crystal, symmetry, case, method, remark, surface energy [J/m²]
Sr2CdO3, "P-3m1, no. 164", "(10-10)-oriented surface, d_slab = 15.4 Å", GGA-PBEsol, "doubtful: the cells may differ in a second way, such as a distortion that only some of them made, so their differences needn't come from the stated change", 1.25
TaNbW2, "P4/mmm, no. 123", "(110)-oriented surface, d_slab = 11.3 Å", r2SCAN+SOC, -, 2.98